Compound  Symmetry  Theory  net magnetization [Bohr magnetons per atom]
Zn7PdTa16O48  Cmmm  r2SCANh  0.03